Computed values

Compound  Symmetry  Theory  Average on-site force constant of Na [N/m]  Average on-site force constant of Pr [N/m]  Average on-site force constant of Te [N/m]
NaPrTe2  Fd-3m  r²SCAN+rVV10  23  94  72